{"formula": "MgO", "sg": "Fm-3m", "case": "interstitial H, net spin 0 μB at charge +1 and 1 μB at charge 0", "xc": "DD-r2SCAN", "remark": "one charge is never the lowest (negative U); one vibration describes it poorly; from an extrapolated curve; such barriers missed their lab check, and real ones can be far lower", "classical capture barrier from the configuration-coordinate curves (electron capture at charge +1) [eV]": 0.27, "Marcus capture barrier (electron capture at charge +1) [eV]": 0.22}